Within r2SCAN ΔSCF, a vacancy of Cd next to a vacancy of Cd in zinc-blende CdTe (F-43m) (charge -2, atom: Te with 1 Te at 2.81 Å and 2 Cd at 2.89 Å, 2.1 Å from the defect) (remark: such values missed their lab check, which had only other elements) is found to have a Te 3d BE shift due to initial-state effects, relative to the perfect lattice of 0.10 eV.